Task: estimate the r2SCAN result for Mg8Mn [I4/mmm].
Answer: calculated band gap 0.00 eV

Q: What does HSE06 give for Tl2PmTbSe4 [P2/m] (remark: 4f levels left out)?
A: The calculated band gap is 1.62 eV.